Computed values

With DFT (r2SCAN), we obtain for WVB$_{4}$ (P6$_{3}$mc) a magnetic moment of 0.0 μB/atom.

Calculations on Ni$_{6}$Co$_{11}$Ca$_{2}$ (R$\bar{3}$m) with DFT (r2SCAN) yield a magnetic moment of 1.2 μB/atom.

Calculations on Ga2IrO6 (P42/mnm) with DFT (r2SCAN) yield a magnetic moment of 0.0 μB/atom.

With r2SCAN+rVV10, we obtain for UOF4 (R3m) a magnetic moment of 0.0 μB/atom.

Calculations on SnIr$_{2}$LaSi (P4/nmm) with DFT (r2SCAN) yield a magnetic moment of 0.0 μB/atom.

Calculations on AgHf (P4/nmm) with DFT (r2SCAN) yield a magnetic moment of 0.0 μB/atom.

With DFT (r2SCAN), we obtain for NiCo$_{4}$ (P4/mmm) a magnetic moment of 1.7 μB/atom.

Calculations on Nb2OsB2 (P4/mbm) with DFT (PBE) yield a magnetic moment of 0.0 μB/atom.

With r2SCAN+rVV10, we obtain for Pt2AgAu (R-3m) a magnetic moment of 0.0 μB/atom.

With r2SCAN+rVV10, we obtain for BiSrO$_{2}$Cl (I4mm) a magnetic moment of 0.0 μB/atom.

Calculations on perovskite thallium manganese trifluoride with r2SCAN+U yield a magnetic moment of 0.0 μB/atom.

Calculations on InTlSi$_{2}$Se$_{6}$ (I4/mcm) with r2SCAN+rVV10 yield a magnetic moment of 0.0 μB/atom.